Computed values

Ti (titanium) (P6₃/mmc, #194), S interstitial migration, highest saddle point for 3D diffusion, S coordinated by 6 Ti, host Ti displaced from lattice sites by r2SCAN meta-GGA → shortest S-Ti interatomic distance 2.20 Å, S–vacancy distance (vacancy on the nearest ideal Ti site) 1.47 Å, S hop length 2.32 Å